Simulation summary

Crystal  Functional  Result
knock-on displacement of Al in GaSb at a strain of +2%  VASP (LDA)  energy barrier to the displaced atom's return 0.273 eV; relaxation volume of the defect pair -4.79 Å3
knock-on displacement of Ga in GaAs at a strain of −1%  PBEsol with the dimer method  energy barrier to the displaced atom's return 0.330 eV
knock-on displacement of Zn in GaN at a strain of +0.8%  PBEsol with the dimer method  energy barrier to the displaced atom's return 0.590 eV
crystalline silicon at +2% lattice strain with one Si atom knocked off its site  PBEsol with the dimer method  energy barrier to the displaced atom's return 0.810 eV